Calculated properties

rhombohedral CaSb2Te4 (R3m) / r2SCAN meta-GGA / magnetic moment 0.00 μB per atom